We ran DFT-r2SCAN on the (Cd_Ga + O_P) complex in cubic GaP (charge -2, atom: Ga with 3 P at 2.42 to 2.53 Å, 1 Cd at 2.79 Å and 1 O at 2.90 Å, 2.8 Å from the defect) and found that its ground-state Bader charge of Ga is 0.45 e and its shift in the QTAIM atomic charge of Ga from its value in the defect-free crystal is -0.35 e.

When a surface Ga atom (bonded to 5 O, and to O of the adsorbate; 1.7 Å below the adsorbate-free surface's top heavy atom) beside the adsorbed product of the step O-ZnEt* + H2O → O-Zn(OH)* + C2H6 (earlier: ZnEt2 binds at O-H and loses Et as C2H6) on β-phase Ga₂O₃ (010) facet with a hydroxyl layer of 5.8 terminally bound and 5.8 bridge-bonded OH per nm² (surface concentration Γ = 0.73 nm⁻²) is calculated with r2SCAN on r2SCAN+rVV10 geometries (remark: the product may have lower forms), the Bader charge on Ga in the ground state is 2.01 e and the Ga Bader charge (core-hole state, incl. hole charge) is 2.42 e.